DFT-PBEsol gives tetragonal Sc2LaNi in P4mm a bulk modulus B of 60 GPa. DFT-PBEsol gives LiAg3TiSe4 in P-43m a bulk modulus B of 35 GPa. PET-MAD-S 1.6 (machine-learned potential) predicts that tetragonal InGaAl2Sb4 in I-4 has a bulk modulus B of 48 GPa. PET-OMat-S (machine-learned potential) predicts that monoclinic MgPb2SnTe3S in Pm has a bulk modulus B of 26 GPa. GFN1-xTB (tight binding) gives tetragonal Ga4BP5 in I-4m2 a bulk modulus B of 81 GPa. DFT-r2SCAN predicts that tetragonal MoRh in P4/mmm has a bulk modulus B of 290 GPa. PET-MAD-S 1.6+D3(BJ) (machine-learned potential) predicts that monoclinic La2Y2TeSe3At4 in Cm has a bulk modulus B of 20 GPa. HSE06+D3(BJ) gives monoclinic La4SeS3At4 in Cm a bulk modulus B of 31 GPa. PET-OMAD-S (machine-learned potential) gives rhombohedral InGaSe2 in R-3m a bulk modulus B of 51 GPa. DFT-PBEsol gives tetragonal NiAg4Cu2 in I4/mmm a bulk modulus B of 125 GPa. SevenNet-0 (machine-learned potential) gives tetragonal RbClF in I4/mmm a bulk modulus B of 18 GPa. DFT-r2SCAN predicts that monoclinic BaSrPtI in P21/m has a bulk modulus B of 29 GPa. DFT-r2SCAN gives monoclinic MoAs2 in C2/m a bulk modulus B of 150 GPa. PET-MAD-S 1.6 (machine-learned potential) predicts that orthorhombic Ag4Au2TaNbSe4S4 in Pmm2 has a bulk modulus B of 24 GPa. DFT-PBEsol predicts that tetragonal Ga2AsSb in P4/nmm has a bulk modulus B of 53 GPa. DFT-PBEsol predicts that rhombohedral Zr2W3Al in R-3m has a bulk modulus B of 192 GPa.